DFT results

DFT-PBEsol run on Al2S3 (space group C2/m), (100) surface, 7.4 Å film finished: surface formation energy = 0.24 J/m^2
DFT-PBEsol run on Ge1 Zr3 (space group P1), neutral zirconium-on-germanium antisite (ZrGe), 32-atom host supercell finished: DOS near EF (about ±0.4 eV) = 0.986 states/eV per atom
HSE06+BSE run on ZrSnO4 (space group I-4m2) finished: exciton binding energy (lowest direct state) = 0.562 eV, n(589 nm) with excitonic effects = 2.026
DFT-r2SCAN run on TaMoCo5Al (space group Amm2), neutral Al-on-Co antisite (site 3 of 3), 32-atom cell finished: DOS near EF (about ±0.4 eV) = 0.797 states/eV per atom
DFT-r2SCAN run on C1 Mn2 Zn1 (space group P63/mmc) finished: net magnetization = 1.22 Bohr magnetons per atom
DFT (LDA) run on Cr1 P2 (space group C2/m) finished: DOS near EF (about ±0.2 eV) = 0.262 states/eV per atom
r2SCAN+D3(BJ) run on Mo6 V1 (space group R-3m), neutral vanadium vacancy (Vac(V)), 28-atom host supercell finished: DOS near EF (about ±0.4 eV) = 0.614 states/eV per atom
HLE16 run on Ir2As2TeSe (space group P21) finished: harmonic mean of the directional hole effective masses = 0.383 m0, optical transition energy (median) = 2.825 eV